Compound, Symmetry, Case, Method, Remark, Result
amorphous indium gallium zinc oxide with an atomic ratio of In:Ga:Zn = 3:2:1, -, "In atom (bonded to 6 O; 3.84 Å from the defect) at an O vacancy holding one H (charge -1; as H on metal; the missing O was bonded to 2 In and 1 Ga; nearest metals Ga at 1.7 Å, In at 1.8 Å, In at 2.2 Å, Ga at 3.1 Å and Ga at 3.4 Å)", LAK on r2SCAN geometries, "such values missed their lab check, which had only other elements; a learned potential made the glass; it may ionize in a larger cell; metals trap two of the electrons, and in HSE06 such forms are almost never as stable as charge +1", QCC C_Q for In-115 -130 MHz
rhombohedral MoS2, -, Ta interstitial (Ta(i)), DD-RSH-CAM, "a lower state may be missing; spin-orbit coupling matters here, and is left out; a less sure level; may be too deep; less sure for a partly filled d or f shell; this method missed its lab check", (0/+1) level's depth below the conduction band minimum 0.18 eV
the reaction HF* → F* + H* on Si-terminated TaSi2(10-12) precovered with 19.6 F per nm², -, 1.53 nm² cell, r2SCAN+rVV10//rev-vdW-DF2, "the same calculation in rev-vdW-DF2 missed its lab check on clean surfaces' barriers; the layer has a lower arrangement that the search missed; the surface itself rearranges; counts from the reactant's rearranged layer; the top may be too high, as its layer is in a higher form than the reactant's; may include a further rebuilding of the surface; a lower path, on which other bonds change too, may exist; it binds differently on the clean surface", difference in gas-referenced transition-state energy between the covered and clean surfaces (covered − clean) 1.81 eV
reaction Rh(CH2CHCHCH2)(Cp)* + O* → Rh(cyclo[CCHCHCHCH])(CH2CHCHCH2)* + OH* on Rh(211) precovered with 7.9 O per nm², -, in-plane cell area 1.78 nm², optB88-vdW//rev-vdW-DF2, "the same calculation in rev-vdW-DF2 missed its lab check on clean surfaces' barriers; the barrier may be too high, as the path starts above the reactants' lowest state; the surface itself rearranges; the layer rearranges into a higher form than its reference, and a lower one may exist; the clean surface's cell may differ in width; it binds differently on the clean surface", difference in gas-referenced transition-state energy between the covered and clean surfaces (covered − clean) 2.78 eV
nickel silicide (NiSi), Pnma, "randomly distributed substitutional S on Si sites, concentration 12% on the silicon sublattice, 6.2 per 100 sites overall", r2SCAN on PBEsol geometries, -, "g(EF), electronic density of states per atom at the Fermi level 0.33 states/(eV atom)"
α-cristobalite SiO2(101) with a surface NH2 density of 4.9 nm⁻², -, "etch step (*O)3SiF + HF(g) + NH3(g) → (*O)2SiF2 + *OH + NH3(g) (HF breaking the Si-O back bond, with NH3 as the proton's relay), simulation cell of 1.63 nm²", RPBE//r2SCAN+rVV10, "r2SCAN+rVV10 missed its lab check on barriers; a better way to the gas may need less; the surface is metastable, as it has a lower form", "overall activation energy (maximum energy rise from any state to any later state, desorption included) 1.19 eV"
wurtzite ZnO(10-10) fluorinated to 11.9 F/nm², -, "Cl atom (in Cl3Zr; bonded to Zr, and to 2 Zn of the surface) of reacted ZrCl4 (split into Cl3F2Zr (with F2 from the slab, on O and Zn) and Cl (on Zn)), surface concentration Γ = 0.75 nm⁻²", r2SCAN+rVV10, "the surface is metastable, as it has a lower form; other products may be lower", chlorine–zirconium bond length 2.71 Å; shortest adsorbate–surface Cl–Zn distance 2.36 Å; longest Cl–Zn(surf) bond length 2.56 Å; vertical distance above the highest heavy atom of the adsorbate-free surface 0.4 Å
the aqueous half-reaction [GeF2(OH)2(H2O)2] + 2 H⁺ + 2 e⁻ ⇌ [GeF2(H2O)] + 3 H2O, -, -, r2SCAN-D4/SMD//B3LYP-D4 with no outer waters, the same calculation in ωB97M-V/SMD missed its lab check; the method's mean absolute error on like measurements is 0.26 V, standard electrode potential vs SHE -0.11 V
amorphous indium gallium zinc oxide with an atomic ratio of In:Ga:Zn = 2:1:3, -, "O atom (bonded to 1 In, 1 Ga and 1 Zn; 3.34 Å from the defect) at an O vacancy (charge 0; the missing O was bonded to 1 In and 2 Zn; nearest metals Zn at 1.2 Å, In at 1.8 Å, Zn at 2.5 Å, Zn at 3.3 Å and Zn at 3.3 Å)", r²SCAN, not checked against measurements; a learned potential made the glass; with the core hole its sign may differ, initial-state oxygen 1s core-electron binding energy minus its mean value in the film without defects 0.09 eV; initial-state ΔBE(O 1s) vs. the same atom without the defect 0.04 eV
B at the Σ19 symmetric tilt grain boundary of bcc W with boundary plane (116) and tilt axis [1-10], -, "ground-state interstitial site, Γ = 1/0.62 atoms/nm²", r²SCAN, this method missed its lab check, energy of the segregated solute minus that of the solute on an interstitial site in bulk W -4.09 eV
solid Fe(C10H12O)(CO)3 (C10H12O has SMILES CC(=O)C=CC1=CCCC=C1), -, "P21/c phase, molecular solid, 4 formula units in each primitive cell", rev-vdW-DF2, this method missed its lab check on differences between like compounds; this functional's sublimation energies depend on the pseudopotentials, E_sub (no ZPE or thermal corrections) 117.5 kJ/mol; Δ_subH at 298 K 111.9 kJ/mol; cohesive energy of the crystal relative to unrelaxed molecules 122.0 kJ/mol; energy change upon gas-phase geometry optimization of a molecule extracted from the crystal -4.5 kJ/mol
Na atom dissolved interstitially in amorphous Ti42Si8N50, -, "largest interstitial voids as initial sites, relaxed, arithmetic mean over sites", PBEsol on r2SCAN geometries, not checked against measurements; a learned potential made the glass, insertion energy relative to bulk Na -0.35 eV
monoclinic HfO2, P21/c, "Sn-Nb pair (SnHf–NbHf), charge 0, spin 1/2, about C1 symmetry, nucleus: O with 1 Nb at 1.98 Å, 1 Hf at 2.09 Å and 1 Sn at 2.12 Å, 1.98 Å from the atom with the most spin", r2SCAN on HSE06 geometries, -, atomic spin population (Voronoi partitioning) 0.015 electrons
a parallel bilayer of CdCl2 on ZrSe2 in AbC CaB stacking, -, "sites lettered from the bottom, anions in capitals, strained to a common lattice", r2SCAN+rVV10, not checked against measurements, "relative energy with respect to AbC AbC stacking 66.14 meV per unit cell; interlayer spacing d (between the facing atomic planes) 3.706 Å; out-of-plane potential difference (top minus bottom, in vacuum) 76.3 mV"
reactant complex of the gas-phase oxidative addition Ru(PhEt) + HBr → RuH(PhEt)Br, -, triplet; PhEt: ethylbenzene, ωB97X-D3(BJ), -, total Hirshfeld charge of the reactant 1 fragment -0.14 e; α minus β electron population on the first reactant's atoms 1.91
polar orthorhombic (Pca21) Hf0.5Zr0.5O2 with Gd on 12.5% of the cation sites and F on 6.25% of the anion sites, -, "zero pressure, single Hf14Zr14Gd4O60F4 SQS realization, uniform (no nucleation or domain walls) switching through the tetragonal phase", LDA, the same calculation in r2SCAN+rVV10 missed its lab check; the tetragonal structure is distorted; real films switch at far lower fields, "intrinsic switching field from the maximum slope of the energy path, forward 15.6 MV/cm; intrinsic switching field from the maximum slope of the energy path, backward 10.7 MV/cm"
H–O bond cleavage in OH* on Al-terminated D0₂₃-ZrAl3(110), -, -, rev-vdW-DF2, not checked against measurements, energy of reaction with all species adsorbed separately -0.48 eV
amorphous In-Ga-O with In:Ga = 1:1, -, "Ga atom (bonded to 5 O; 4.00 Å from the defect) at an O vacancy (charge 0; the missing O was bonded to 1 In and 2 Ga; nearest metals In at 1.3 Å, Ga at 1.6 Å, In at 3.5 Å, Ga at 3.5 Å and Ga at 3.5 Å)", LAK on r2SCAN geometries, such values missed their lab check; a learned potential made the glass; includes a lasting rearrangement of the glass, gallium-71 quadrupolar coupling C_Q -15.1 MHz
β-Si3N4, P63/m, "vacancy of Si next to interstitial H, net spin 0 μB at charge -1 and 1 μB at charge -2, in a metastable form at charge -2", DD-r2SCAN, a lower electronic state was found; one charge is never the lowest (negative U); one vibration describes it poorly; such values missed their lab check, "Huang–Rhys factor in charge state -1, starting from the geometry of charge state -2 27; effective harmonic phonon energy of the q = -1 potential energy curve in the -1/-2 configuration coordinate diagram 91 meV; Huang–Rhys factor in charge state -2, starting from the geometry of charge state -1 96; effective harmonic phonon energy of the q = -2 potential energy curve in the -1/-2 configuration coordinate diagram 34 meV"
2×1-reconstructed Si(001) with all other surface sites terminated by H, -, "reaction F* + H* → HF(g) (recombinative desorption) at facing atoms of two dimer rows (Si-F and Ge-H), in-plane supercell area of 2.36 nm²", r2SCAN+rVV10, "a state with two lone dangling bonds may have a lower, spin-polarized form", zero-point correction to the reaction energy to the separated products -0.02 eV
Mo((CH3)3CN)2Cl2* -> Mo(CH3C(CH2)(CH3)N)((CH3)3CN)Cl2* + H* on Mo(110) with 6.8×10¹⁴ Cl cm⁻² preadsorbed, -, in-plane cell area 1.75 nm², harmonic transition-state theory on rev-vdW-DF2, "this method missed its lab check on clean surfaces' barriers; may be too fast, as any rise to the separated fragments isn't counted", "log10 of the reactive sticking coefficient at 300 °C, neglecting site blocking by the layer -0.1"
rock salt MgO, -, "Na-N pair (NaMg–NO), charge +4, Cs symmetry, local vibrational mode: the 3rd highest of 3", r²SCAN, -, tilt of the defect N atom's oscillation direction away from ⟨111⟩ 13 °
amorphous Ga2O3, -, "H atom (neighbours Ga at 1.56 Å (which has 2 O); nearest O at 2.41 and 2.59 Å) at an O vacancy with one H 2.1 Å away (charge 0; as H on metal; the missing O was bonded to 3 Ga; the metals nearest to the vacant site are Ga at 1.1 Å, Ga at 1.8 Å, Ga at 3.0 Å, Ga at 3.5 Å and Ga at 3.7 Å)", r²SCAN, not checked against measurements; a learned potential made the glass; this form is never the stable one in HSE06, ¹H a_iso 319 MHz; smallest-magnitude principal value of the ¹H hyperfine tensor 316 MHz; principal value of A(¹H) with the second-largest magnitude 319 MHz; principal ¹H hyperfine coupling constant of greatest magnitude 321 MHz
"Si-O bond breaking in Si(C2H5)(CH3)2-OSiH3 by water attack in aqueous solution, as a cluster model of a silylated oxide or low-k film", -, "3 additional explicit water molecules, pure water, direct pathway without an adduct", r2SCAN-D4/SMD//B3LYP-D4, this method missed its lab check, maximum Gibbs energy rise from the reactants or any minimum to a later transition state at 25 °C 132.7 kJ/mol; log10 of the pseudo-first-order Eyring rate constant per bond in s⁻¹ at 25 °C in pure water -10.5